First-principles data

| Compound | Symmetry | Case | Functional | Result | experiment |
|---|---|---|---|---|---|
| Cd1 Cl2 Hg1 P1 | C2/m | - | r2SCAN | bulk elastic modulus 47 GPa | - |
| Al1 Bi1 O6 Y2 | Cmc21 | - | r2SCAN | computed band gap 3.84 eV | - |
| B1 C7 K1 | R-3m | - | r2SCAN | magnetic moment 0.00 μ_B/atom | - |
| chalcopyrite CuInS2 | I-42d | - | HSE06 | magnetic moment 0.00 μ_B/atom | - |
| K2Pt3S4 | Fddd | - | HSE06 | computed lowest direct bandgap 2.61 eV | - |
| F4 Lu1 Na1 | P3 | - | HSE06 | computed band gap 9.73 eV | - |
| Ac2 Fe2 O3 Se2 | I4/mmm | - | HSE06 | computed band gap 2.86 eV | - |
| Cu1 Sb1 Sr1 | P63/mmc | - | PBE | ΔHf -0.71 eV/atom | - |
| cubic perovskite SrCoO3 | - | transition: Curie | PBE force theorem, mean field | MFA Curie temperature from force-theorem Jij 566 K | - |
| H1 Li1 | I-43d | - | PBE | bulk elastic modulus 25 GPa | H1 Li1 (Fm-3m): bulk modulus = 34.8 GPa (polycrystal, 298 K, isothermal, 7Li isotope, Born-Mayer fit, static compression) |
| AuBr | Cmme | - | r²SCAN+rVV10 | density 8.37 g/cm³; energy above the lowest-energy combination of other phases 11 meV atom⁻¹; cohesion energy 2.75 eV/atom | AuBr (phase not stated): cohesive energy = 122.3 kcal/mol (298 K); AuBr (tetragonal): density = 7.955 g/cm³ |
| Ti3Ga4 | I4/mmm | - | PBEsol | magnetic moment 0.00 μ_B/atom | - |